Computed values

With r²SCAN, we obtain for an O atom (bonded to 1 In and 2 Ga; 2.58 Å from the defect) at interstitial H (charge -1; as H on metal; nearest metals In at 1.8 Å, In at 1.9 Å, Ga at 2.6 Å, Ga at 3.0 Å and Ga at 3.1 Å) in indium gallium oxide (amorphous, 1 In per 2 Ga) (remark: not checked against measurements; a learned potential made the glass; usually not the lowest form at this charge; includes a lasting rearrangement of the glass; without the cell's charged background, about 0.2 eV higher per unit of positive charge; with the core hole its sign may differ) an initial-state contribution to the O 1s binding energy shift from the average over O atoms in the defect-free film of -0.29 eV and an initial-state chemical shift of the O 1s XPS binding energy from the same atom's defect-free value of -0.35 eV. Calculations on the model's only O atom bonded to two Hf in the amorphous HfO2 in a stack of amorphous InGaZn₄O₇ with an amorphous HfO₂ overlayer with PBEsol on HSE06 geometries (remark: atoms' shifts narrowly missed their lab check; one small model of the interface) yield an O 1s ΔBE (initial state) vs. the a-HfO₂ interior average of -0.66 eV. Calculations on an O atom (bonded to 2 In and 2 Zn; 3.75 Å from the defect) at an O vacancy with one H 2.6 Å away (charge -1; as H on metal; the missing O was bonded to 3 In; the metals nearest to the vacant site are In at 1.7 Å, In at 1.8 Å, In at 2.3 Å, In at 3.1 Å and Ga at 3.4 Å) in amorphous 2:1:1 indium-gallium-zinc oxide with r²SCAN (remark: not checked against measurements; a learned potential made the glass; it may ionize in a larger cell; metals trap two of the electrons, and in HSE06 such forms are almost never as stable as charge +1; without the cell's charged background, about 0.2 eV higher per unit of positive charge; with the core hole its sign may differ) yield an initial-state contribution to the O 1s binding energy shift from the average over O atoms in the defect-free film of 0.28 eV and an initial-state chemical shift of the O 1s XPS binding energy from the same atom's defect-free value of -0.27 eV. Calculations on an O atom (bonded to 1 Ga and 3 Zn; 3.63 Å from the defect) at an O vacancy (charge +2; the missing O was bonded to 2 Ga and 1 Zn; nearest metals Zn at 2.3 Å, Ga at 2.9 Å, Ga at 2.9 Å, Zn at 3.0 Å and Zn at 3.2 Å) in amorphous Ga-Zn oxide (Ga:Zn = 1:5) with r²SCAN (remark: not checked against measurements; a learned potential made the glass; includes a lasting rearrangement of the glass; without the cell's charged background, about 0.2 eV higher per unit of positive charge; with the core hole its sign may differ) yield an initial-state contribution to the O 1s binding energy shift from the average over O atoms in the defect-free film of 0.18 eV and an initial-state chemical shift of the O 1s XPS binding energy from the same atom's defect-free value of 0.10 eV. Calculations on an O atom (bonded to 3 In and 1 Zn; 3.14 Å from the defect) at an O vacancy with one H 2.7 Å away (charge -1; as H on metal; the missing O was bonded to 3 In and 1 Zn; the metals nearest to the vacant site are In at 1.5 Å, In at 2.1 Å, Zn at 2.2 Å, In at 2.4 Å and In at 3.7 Å) in indium zinc oxide (amorphous, 2 In per 1 Zn) with r²SCAN (remark: not checked against measurements; a learned potential made the glass; it may ionize in a larger cell; metals trap two of the electrons, and in HSE06 such forms are almost never as stable as charge +1; without the cell's charged background, about 0.2 eV higher per unit of positive charge; with the core hole its sign may differ) yield an initial-state contribution to the O 1s binding energy shift from the average over O atoms in the defect-free film of -0.09 eV and an initial-state chemical shift of the O 1s XPS binding energy from the same atom's defect-free value of 0.10 eV. Calculations on an O atom (bonded to 1 In and 3 Ga; 2.51 Å from the defect) at an O vacancy holding two H (charge 0; as two H on metals; the missing O was bonded to 2 In and 2 Ga; nearest metals Ga at 2.2 Å, Ga at 2.2 Å, In at 2.3 Å, In at 2.8 Å and In at 3.4 Å) in indium gallium oxide (amorphous, 1 In per 1 Ga) with r²SCAN (remark: not checked against measurements; a learned potential made the glass; with the core hole its sign may differ) yield an initial-state contribution to the O 1s binding energy shift from the average over O atoms in the defect-free film of 0.73 eV and an initial-state chemical shift of the O 1s XPS binding energy from the same atom's defect-free value of 0.09 eV. Calculations on an O atom (bonded to 1 In, 1 Ga and 1 Zn; 3.63 Å from the defect) at an O vacancy with one H 2.5 Å away (charge -1; as H on metal; the missing O was bonded to 2 Ga and 1 Zn; the metals nearest to the vacant site are Ga at 1.4 Å, Zn at 1.6 Å, Ga at 2.9 Å, Ga at 3.4 Å and Zn at 3.4 Å) in amorphous 2:3:1 indium-gallium-zinc oxide with r²SCAN (remark: not checked against measurements; a learned potential made the glass; metals trap two of the electrons, and in HSE06 such forms are almost never as stable as charge +1; without the cell's charged background, about 0.2 eV higher per unit of positive charge; with the core hole its sign may differ) yield an initial-state contribution to the O 1s binding energy shift from the average over O atoms in the defect-free film of -0.27 eV and an initial-state chemical shift of the O 1s XPS binding energy from the same atom's defect-free value of 0.04 eV. With r²SCAN, we obtain for an O atom (bonded to 3 In; 3.92 Å from the defect) at interstitial H (charge -1; as H on metal; nearest metals In at 1.8 Å, In at 1.9 Å, In at 2.9 Å, In at 3.2 Å and In at 3.3 Å) in indium gallium oxide (amorphous, 3 In per 1 Ga) (remark: not checked against measurements; a learned potential made the glass; usually not the lowest form at this charge; without the cell's charged background, about 0.2 eV higher per unit of positive charge; with the core hole its sign may differ) an initial-state contribution to the O 1s binding energy shift from the average over O atoms in the defect-free film of -0.28 eV and an initial-state chemical shift of the O 1s XPS binding energy from the same atom's defect-free value of 0.04 eV. Calculations on an O atom (bonded to 1 In and 3 Ga; 3.53 Å from the defect) at an O vacancy (charge +2; the missing O was bonded to 1 In, 1 Ga and 1 Zn; nearest metals Ga at 2.4 Å, Zn at 2.6 Å, In at 2.6 Å, Ga at 2.8 Å and Ga at 2.9 Å) in amorphous 1:4:1 indium-gallium-zinc oxide with r²SCAN (remark: not checked against measurements; a learned potential made the glass; without the cell's charged background, about 0.2 eV higher per unit of positive charge; with the core hole its sign may differ) yield an initial-state contribution to the O 1s binding energy shift from the average over O atoms in the defect-free film of 0.02 eV and an initial-state chemical shift of the O 1s XPS binding energy from the same atom's defect-free value of 0.25 eV. With r²SCAN, we obtain for an O atom (neighbours Ga at 1.86 Å (which has 4 O), Ga at 1.87 Å (4 O), Ga at 1.92 Å (4 O); 2.36 Å from the defect) at an O vacancy (charge 0; the missing O was bonded to 3 Ga; nearest metals Ga at 1.6 Å, Ga at 1.8 Å, Ga at 2.1 Å, Ga at 3.1 Å and Ga at 3.3 Å) in amorphous Ga2O3 (remark: not checked against measurements; a learned potential made the glass; with the core hole its sign may differ) an initial-state contribution to the O 1s binding energy shift from the average over O atoms in the defect-free film of 0.28 eV and an initial-state chemical shift of the O 1s XPS binding energy from the same atom's defect-free value of 0.55 eV. Calculations on an O atom (bonded to 1 In and 3 Zn; 3.80 Å from the defect) at interstitial H (charge +1; as a hydroxyl; nearest metals Zn at 2.4 Å, Zn at 2.5 Å, Zn at 2.6 Å, In at 2.7 Å and Zn at 3.0 Å) in amorphous In-Zn oxide (In:Zn = 1:2) with r²SCAN (remark: not checked against measurements; a learned potential made the glass; without the cell's charged background, about 0.2 eV higher per unit of positive charge; with the core hole its sign may differ) yield an initial-state contribution to the O 1s binding energy shift from the average over O atoms in the defect-free film of 0.44 eV and an initial-state chemical shift of the O 1s XPS binding energy from the same atom's defect-free value of 0.02 eV. With r²SCAN, we obtain for an O atom (bonded to 2 Ga and 1 Zn; 2.98 Å from the defect) at an O vacancy (charge +2; the missing O was bonded to 1 Ga and 2 Zn; nearest metals Ga at 2.3 Å, Zn at 2.4 Å, Zn at 2.9 Å, Ga at 2.9 Å and Ga at 3.1 Å) in gallium zinc oxide (amorphous, 1 Ga per 1 Zn) (remark: not checked against measurements; a learned potential made the glass; without the cell's charged background, about 0.2 eV higher per unit of positive charge; with the core hole its sign may differ) an initial-state contribution to the O 1s binding energy shift from the average over O atoms in the defect-free film of 0.36 eV and an initial-state chemical shift of the O 1s XPS binding energy from the same atom's defect-free value of 0.57 eV. Calculations on an O atom (bonded to 2 Ga and 1 Zn; 3.95 Å from the defect) at interstitial H (charge +1; as a hydroxyl; nearest metals Zn at 2.3 Å, In at 2.6 Å, Ga at 2.8 Å, Zn at 2.9 Å and Ga at 2.9 Å) in amorphous 1:3:2 indium-gallium-zinc oxide with r²SCAN (remark: not checked against measurements; a learned potential made the glass; includes a lasting rearrangement of the glass; without the cell's charged background, about 0.2 eV higher per unit of positive charge; with the core hole its sign may differ) yield an initial-state contribution to the O 1s binding energy shift from the average over O atoms in the defect-free film of -0.51 eV and an initial-state chemical shift of the O 1s XPS binding energy from the same atom's defect-free value of -0.16 eV. With r²SCAN, we obtain for an O atom (bonded to 1 In, 1 Ga and 2 Zn; 3.67 Å from the defect) at an O vacancy with one H 4.0 Å away (charge -1; as H on metal; the missing O was bonded to 2 In and 2 Zn; the metals nearest to the vacant site are Ga at 1.6 Å, In at 1.6 Å, Zn at 2.1 Å, Ga at 3.2 Å and Zn at 3.4 Å) in amorphous 3:1:1 indium-gallium-zinc oxide (remark: not checked against measurements; a learned potential made the glass; it may ionize in a larger cell; metals trap two of the electrons, and in HSE06 such forms are almost never as stable as charge +1; without the cell's charged background, about 0.2 eV higher per unit of positive charge; with the core hole its sign may differ) an initial-state contribution to the O 1s binding energy shift from the average over O atoms in the defect-free film of 0.36 eV and an initial-state chemical shift of the O 1s XPS binding energy from the same atom's defect-free value of -0.04 eV. With r²SCAN, we obtain for an O atom (bonded to 2 In and 1 Zn; 2.81 Å from the defect) at an O vacancy holding one H (charge +1; as H on metal; the missing O was bonded to 2 In and 1 Zn; nearest metals Zn at 1.9 Å, In at 2.2 Å, In at 2.5 Å, Zn at 3.2 Å and In at 3.2 Å) in indium zinc oxide (amorphous, 5 In per 1 Zn) (remark: not checked against measurements; a learned potential made the glass; without the cell's charged background, about 0.2 eV higher per unit of positive charge; with the core hole its sign may differ) an initial-state contribution to the O 1s binding energy shift from the average over O atoms in the defect-free film of 0.00 eV and an initial-state chemical shift of the O 1s XPS binding energy from the same atom's defect-free value of 0.18 eV. With r²SCAN, we obtain for an O atom (bonded to 1 In, 1 Ga and 1 Zn; 3.67 Å from the defect) at interstitial H (charge +1; as a hydroxyl; nearest metals In at 2.6 Å, Zn at 2.7 Å, In at 2.7 Å, Ga at 2.7 Å and In at 3.0 Å) in amorphous 2:1:2 indium-gallium-zinc oxide (remark: not checked against measurements; a learned potential made the glass; without the cell's charged background, about 0.2 eV higher per unit of positive charge; with the core hole its sign may differ) an initial-state contribution to the O 1s binding energy shift from the average over O atoms in the defect-free film of -0.23 eV and an initial-state chemical shift of the O 1s XPS binding energy from the same atom's defect-free value of 0.04 eV. With r²SCAN, we obtain for an O atom (bonded to 4 In; 3.17 Å from the defect) at an O vacancy with one H 4.0 Å away (charge -1; as H on metal; the missing O was bonded to 4 In; the metals nearest to the vacant site are In at 1.7 Å, In at 1.9 Å, In at 2.0 Å, Zn at 3.7 Å and Ga at 3.8 Å) in amorphous In-Ga-Zn oxide (In:Ga:Zn = 4:1:1) (remark: not checked against measurements; a learned potential made the glass; metals trap two of the electrons, and in HSE06 such forms are almost never as stable as charge +1; without the cell's charged background, about 0.2 eV higher per unit of positive charge; with the core hole its sign may differ) an initial-state contribution to the O 1s binding energy shift from the average over O atoms in the defect-free film of 0.13 eV and an initial-state chemical shift of the O 1s XPS binding energy from the same atom's defect-free value of 0.03 eV. Calculations on an O atom (bonded to 4 Zn; 2.43 Å from the defect) at an O vacancy holding two H (charge 0; as two H on metals; the missing O was bonded to 2 In and 2 Zn; nearest metals In at 2.2 Å, In at 2.2 Å, Zn at 2.4 Å, Zn at 3.1 Å and Zn at 3.1 Å) in amorphous 2:1:3 indium-gallium-zinc oxide with r²SCAN (remark: not checked against measurements; a learned potential made the glass; with the core hole its sign may differ) yield an initial-state contribution to the O 1s binding energy shift from the average over O atoms in the defect-free film of 0.23 eV and an initial-state chemical shift of the O 1s XPS binding energy from the same atom's defect-free value of -0.23 eV. Calculations on an O atom (bonded to 1 In and 3 Zn; 2.96 Å from the defect) at an O vacancy holding one H (charge +1; as H on metal; the missing O was bonded to 1 In and 2 Zn; nearest metals Zn at 1.9 Å, Zn at 2.0 Å, In at 2.3 Å, Zn at 2.8 Å and Zn at 3.1 Å) in amorphous 5:1:6 indium-gallium-zinc oxide with r²SCAN (remark: not checked against measurements; a learned potential made the glass; includes a lasting rearrangement of the glass; without the cell's charged background, about 0.2 eV higher per unit of positive charge; with the core hole its sign may differ) yield an initial-state contribution to the O 1s binding energy shift from the average over O atoms in the defect-free film of 0.23 eV and an initial-state chemical shift of the O 1s XPS binding energy from the same atom's defect-free value of 0.11 eV. With r²SCAN, we obtain for an O atom (bonded to 3 Ga; to 2 Ga without the defect; 2.82 Å from the defect) at an O vacancy holding one H (charge +1; as H on metal; the missing O was bonded to 3 Ga; nearest metals Ga at 1.6 Å, Ga at 1.9 Å, Ga at 3.0 Å, Ga at 3.2 Å and Ga at 3.6 Å) in gallium zinc oxide (amorphous, 5 Ga per 1 Zn) (remark: not checked against measurements; a learned potential made the glass; includes a lasting rearrangement of the glass; without the cell's charged background, about 0.2 eV higher per unit of positive charge; with the core hole its sign may differ) an initial-state contribution to the O 1s binding energy shift from the average over O atoms in the defect-free film of -0.14 eV and an initial-state chemical shift of the O 1s XPS binding energy from the same atom's defect-free value of 0.28 eV. Calculations on an O atom (bonded to 1 In and 2 Ga; 2.94 Å from the defect) at an O vacancy holding one H (charge +1; as H on metal; the missing O was bonded to 1 In and 2 Ga; nearest metals Ga at 1.6 Å, Ga at 2.0 Å, In at 2.5 Å, Ga at 3.3 Å and Ga at 3.6 Å) in amorphous In-Ga oxide (In:Ga = 1:5) with r²SCAN (remark: not checked against measurements; a learned potential made the glass; without the cell's charged background, about 0.2 eV higher per unit of positive charge; with the core hole its sign may differ) yield an initial-state contribution to the O 1s binding energy shift from the average over O atoms in the defect-free film of -0.07 eV and an initial-state chemical shift of the O 1s XPS binding energy from the same atom's defect-free value of 0.26 eV. With r²SCAN, we obtain for an O atom (bonded to 2 In and 2 Ga; 3.89 Å from the defect) at interstitial H (charge +1; as a hydroxyl; nearest metals Zn at 2.3 Å, In at 2.4 Å, Ga at 2.6 Å, In at 2.6 Å and Ga at 2.8 Å) in amorphous In-Ga-Zn oxide (In:Ga:Zn = 1:2:1) (remark: not checked against measurements; a learned potential made the glass; without the cell's charged background, about 0.2 eV higher per unit of positive charge; with the core hole its sign may differ) an initial-state contribution to the O 1s binding energy shift from the average over O atoms in the defect-free film of 0.07 eV and an initial-state chemical shift of the O 1s XPS binding energy from the same atom's defect-free value of -0.09 eV. Calculations on an O atom (bonded to 4 Zn; 3.19 Å from the defect) at an O vacancy (charge 0; the missing O was bonded to 1 In and 3 Zn; nearest metals In at 1.7 Å, Zn at 1.8 Å, Zn at 2.1 Å, Zn at 2.5 Å and In at 3.3 Å) in indium zinc oxide (amorphous, 1 In per 3 Zn) with r²SCAN (remark: not checked against measurements; a learned potential made the glass; it may ionize in a larger cell; with the core hole its sign may differ) yield an initial-state contribution to the O 1s binding energy shift from the average over O atoms in the defect-free film of 0.08 eV and an initial-state chemical shift of the O 1s XPS binding energy from the same atom's defect-free value of 0.00 eV. Calculations on an O atom (bonded to 3 In and 1 Ga; 3.21 Å from the defect) at an O vacancy (charge 0; the missing O was bonded to 2 In and 2 Ga; nearest metals In at 1.7 Å, Ga at 1.7 Å, In at 2.1 Å, Ga at 2.9 Å and Ga at 3.6 Å) in indium gallium oxide (amorphous, 2 In per 1 Ga) with r²SCAN (remark: not checked against measurements; a learned potential made the glass; includes a lasting rearrangement of the glass; with the core hole its sign may differ) yield an initial-state contribution to the O 1s binding energy shift from the average over O atoms in the defect-free film of 0.01 eV and an initial-state chemical shift of the O 1s XPS binding energy from the same atom's defect-free value of -0.17 eV. Calculations on an O atom (neighbours Ga at 1.89 Å (which has 4 O), In at 2.06 Å (5 O), In at 2.16 Å (6 O)) in amorphous 3:2:1 indium-gallium-zinc oxide (defect-free, melt-quenched sample 8) with r²SCAN (remark: not checked against measurements; a learned potential made the glass) yield an initial-state contribution to the O 1s binding energy shift from the average over O atoms in the defect-free film of 0.34 eV. Calculations on an O atom (bonded to 4 Zn; 2.39 Å from the defect) at interstitial H (charge -1; as H on metal; nearest metals Zn at 1.7 Å, Zn at 1.8 Å, Zn at 2.2 Å, Zn at 2.7 Å and Zn at 2.7 Å) in indium zinc oxide (amorphous, 1 In per 5 Zn) with r²SCAN (remark: not checked against measurements; a learned potential made the glass; usually not the lowest form at this charge; without the cell's charged background, about 0.2 eV higher per unit of positive charge; with the core hole its sign may differ) yield an initial-state contribution to the O 1s binding energy shift from the average over O atoms in the defect-free film of -0.42 eV and an initial-state chemical shift of the O 1s XPS binding energy from the same atom's defect-free value of -0.50 eV. Calculations on an O atom (neighbours Zn at 1.84 Å (which has 4 O), Zn at 1.86 Å (4 O), In at 2.05 Å (5 O); 3.91 Å from the defect) at interstitial H (charge -1; as H on metal; nearest metals Zn at 1.6 Å, In at 2.0 Å, Zn at 2.4 Å, Zn at 2.7 Å and Zn at 3.1 Å) in indium zinc oxide (amorphous, 1 In per 1 Zn) with r²SCAN (remark: not checked against measurements; a learned potential made the glass; usually not the lowest form at this charge; includes a lasting rearrangement of the glass; without the cell's charged background, about 0.2 eV higher per unit of positive charge; with the core hole its sign may differ) yield an initial-state contribution to the O 1s binding energy shift from the average over O atoms in the defect-free film of -0.65 eV and an initial-state chemical shift of the O 1s XPS binding energy from the same atom's defect-free value of -0.62 eV. With r²SCAN, we obtain for an O atom (bonded to 1 In, 1 Ga and 2 Zn; 3.27 Å from the defect) at an O vacancy (charge 0; the missing O was bonded to 1 Ga and 2 Zn; nearest metals Zn at 1.6 Å, Ga at 1.6 Å, Zn at 2.1 Å, Zn at 3.3 Å and Ga at 3.3 Å) in amorphous 1:1:2 indium-gallium-zinc oxide (remark: not checked against measurements; a learned potential made the glass; includes a lasting rearrangement of the glass; with the core hole its sign may differ) an initial-state contribution to the O 1s binding energy shift from the average over O atoms in the defect-free film of -0.15 eV and an initial-state chemical shift of the O 1s XPS binding energy from the same atom's defect-free value of -0.05 eV. With r²SCAN, we obtain for an O atom (bonded to 4 In; 3.11 Å from the defect) at an O vacancy holding two H (charge 0; as two H on metals; the missing O was bonded to 3 In; nearest metals In at 2.2 Å, In at 2.3 Å, In at 2.4 Å, In at 3.2 Å and In at 3.2 Å) in glassy In₂O₃ (remark: not checked against measurements; a learned potential made the glass; with the core hole its sign may differ) an initial-state contribution to the O 1s binding energy shift from the average over O atoms in the defect-free film of 0.07 eV and an initial-state chemical shift of the O 1s XPS binding energy from the same atom's defect-free value of -0.10 eV. With r²SCAN, we obtain for an O atom (neighbours Ga at 1.85 Å (which has 4 O), In at 2.06 Å (4 O), In at 2.10 Å (4 O); 2.82 Å from the defect) at an O vacancy with one H 3.7 Å away (charge -1; as H on metal; the missing O was bonded to 1 In and 2 Zn; the metals nearest to the vacant site are In at 1.7 Å, Zn at 1.8 Å, Zn at 1.9 Å, Zn at 2.5 Å and Zn at 3.2 Å) in low-density non-crystalline InGaZnO₄ (mass density 5.24 g/cm³) (remark: not checked against measurements; a learned potential made the glass; metals trap two of the electrons, and in HSE06 such forms are almost never as stable as charge +1; without the cell's charged background, about 0.2 eV higher per unit of positive charge; with the core hole its sign may differ) an initial-state contribution to the O 1s binding energy shift from the average over O atoms in the defect-free film of 0.18 eV and an initial-state chemical shift of the O 1s XPS binding energy from the same atom's defect-free value of 0.32 eV. Calculations on an O atom (bonded to 2 Ga and 1 Zn; to 2 Ga and 2 Zn without the defect; 2.68 Å from the defect) at an O vacancy holding one H (charge +1; as H on metal; the missing O was bonded to 2 Ga and 2 Zn; nearest metals Ga at 2.2 Å, Zn at 2.4 Å, Ga at 2.4 Å, Zn at 2.6 Å and Ga at 3.5 Å) in gallium zinc oxide (amorphous, 2 Ga per 1 Zn) with r²SCAN (remark: not checked against measurements; a learned potential made the glass; without the cell's charged background, about 0.2 eV higher per unit of positive charge; with the core hole its sign may differ) yield an initial-state contribution to the O 1s binding energy shift from the average over O atoms in the defect-free film of 0.16 eV and an initial-state chemical shift of the O 1s XPS binding energy from the same atom's defect-free value of 0.20 eV.